| Compound | Symmetry | Theory | Remark | Calculated band gap [eV] |
|---|---|---|---|---|
| SnHgDy | #189 | r²SCAN | 4f levels left out | 0.00 |